Crystal  Symmetry  Method  Remark  net magnetization [μB/atom]
CrB  Cmcm, #63  r2SCAN  -  0.00
HfMn6Ge6  P6/mmm, #191  r2SCAN  -  0.00
SrAlGeH  P3m1  HSE06  -  0.00
Li2MnCl4  Cmmm, #65  r2SCAN+U+rVV10  -  0.00
Zr2NiAs2  P6_3/mmc, #194  r2SCAN+rVV10  -  0.00
enargite-type Cu3SbS4  -  HSEsol  -  0.00
Na2InBi  Fm-3m, #225  r2SCAN  -  0.00
B2 ZrOs  -  PBE  -  0.00
MnSc2VO6  R3  r2SCAN  the magnetic order is undecided  0.00
RbKP2O6  C2, #5  r2SCAN  -  0.00
YMnI  P-3m1, #164  r2SCAN+rVV10  -  0.00
ZrMn  P4/mmm, #123  r2SCAN  the magnetic order is undecided  0.00
TiFeH3  Cmcm  r2SCAN  -  0.00
ε-GaSe  -  PBE  -  0.00
SrTi2Ge2  I4/mmm, #139  r2SCAN  -  0.00
AsTeCl  P6_3mc, #186  r2SCAN+rVV10  -  0.00
Ruddlesden–Popper K2NiF4  -  r2SCAN+U  -  0.00
W2ReB2  P4/mnc, #128  r2SCAN  -  0.00
Ca2VReO6  P2_1/c, #14  r2SCAN  the magnetic order is undecided  0.00
ZrNi3Au2  R3m  r2SCAN  -  0.00
ullmannite NiSbS  -  r2SCAN  -  0.00
CsCd2Se3  P4_12_12, #92  r2SCAN+rVV10  -  0.00
LiMg2AlO4  I4/mmm, #139  r2SCAN  -  0.00
Ti2TaO6  P42/mnm  r2SCAN  -  0.11